DFT results

We ran MACE-MPA-0 (machine-learned potential) on Pt incorporated on the Ru sublattice in BaLaRu2Ge2 (space group P4mm, No. 99) (1 in 8) and found that its substitution energy is -0.68 eV. When Sr2MgCu3As4 (space group C222, No. 21) is calculated with PBEsol, the density of states within about 0.4 eV of the Fermi level is 0.153 states/eV per atom. We ran r²SCAN on Rh3Pt(100) surface (space group I4/mmm, No. 139) (3.8 Å film) and found that its mean distance to the nearest neighbour is 2.593 Å, its distance between the film's outermost nuclei is 1.808 Å and its shortest distance between two atoms is 2.585 Å. We ran r²SCAN on S incorporated on the Te sublattice in WC-type zirconium monotelluride (1 in 18) and found that its density of states within about 0.4 eV of the Fermi level is 0.227 states/eV per atom. We ran PBEsol on YScSb2 (space group Pmmn, No. 59) and found that its volume is 26.5 Å³ per atom. When the (010) surface of CaAl2O4 (monocalcium aluminate) (space group P21/m, No. 11) (3.8 Å film) is calculated with PBEsol, the electron affinity is 1.68 eV. We ran AM05 on a neutral Sb interstitial in GaAl3Sb4 (space group Amm2) (32-atom cell) and found that its theoretical gap between filled and empty levels is 0.000 eV. We ran PBEsol on Sc2Al3InTe8 (space group C2/m, No. 12) and found that its theoretical band gap is 0.00 eV.